* 4H-SiC [P63mc], F on C's site next to interstitial O, 4H polytype, charge 0, spin 1/2, on the quasi-cubic site of C, about Cs symmetry, nucleus: Si with 4 C at 1.89 to 1.91 Å, 3.15 Å from the atom with the most spin: HSE06 (remark: probably depends on the cell's size) Voronoi atomic spin population ρ 0.016 electrons, s contribution to the site's PAW-sphere spin magnetisation 0.011 electrons, p contribution to the site's PAW-sphere spin magnetisation 0.002 electrons, d-orbital spin population in the atom's PAW sphere 0.001 electrons
* In_5 on H-terminated Si(100)-(2×1), one H per dimer atom, lowest-energy geometry found, no chemical reaction with the support: PBEsol (remark: the same calculation in r2SCAN+rVV10 missed its lab check; a larger cell may hold a lower, longer shape; rests on an intact structure that is metastable against reacting with the surface; the flat form isn't level) average adatom–adatom binding energy per atom of the cluster, isolated-adatom reference (positive = attractive) 0.34 eV, E_detach (one atom to an isolated adatom) 0.46 eV, binding energy per atom relative to free atoms (positive = bound) 1.78 eV, fragmentation energy into adsorbed clusters of 3 and 2 atoms 0.81 eV